Simulation summary

C15 TaV2 (Fd-3m), +0.8% biaxial strain in the (111) plane by PET-MAD-S 1.6 (machine-learned potential) (remark: without LO-TO splitting) -> highest Γ-point phonon frequency 315 cm-1
rhombohedral Cu2ZrCl6 (R-3, No. 148) by LDA (remark: without LO-TO splitting) -> highest Γ-point phonon frequency 331 cm-1
tetragonal KRbO (P4/nmm, No. 129) by HSE06 (remark: without LO-TO splitting) -> highest Γ-point phonon frequency 351 cm-1
rhombohedral BaSr2Tl4O9 (R32, No. 155) by r2SCAN (remark: without LO-TO splitting) -> highest Γ-point phonon frequency 570 cm-1